Calculated properties

At the TASK level, a silicon monovacancy near the interface of SiO2 with the (111) face of silicon (8.0 Å into Si from interface 1, 4-fold Si-coordinated site) (remark: one site in one model; the same calculation in HSE06 missed its lab check) shows a transition level above valence band of Si (0/-2) of 0.75 eV.
According to TASK, F at an O vacancy near the interface of HfO2/SiO2 on Si(001) (structural model 2) (interface 1 (SiO2 on the upper Si(001) face), 0.0 Å into the Si) (remark: one site in one model; a metastable level in HSE06; the same calculation in HSE06 missed its lab check) has a transition level above valence band of Si (+1/0) of 0.88 eV.
At the r2SCAN level, an interstitial H atom near the interface of a Si4O5N2 layer on Si(001) (1.3 Å into Si from interface 1, 1 N bond(s) at q = +1, 1 Si bond(s) at q = -1) (remark: one site in one model; its depth differs with its charge; the same calculation in HSE06 missed its lab check) shows a transition level above valence band of Si (+1/-1) of 0.72 eV.